{"formula": "CdZn4SeTe4", "sg": "Cm", "case": "Ag substituting for Cd, 1 in 5", "xc": "LDA", "remark": "doubtful: it includes the strain energy of another functional's geometry", "substitution energy [eV]": 1.22}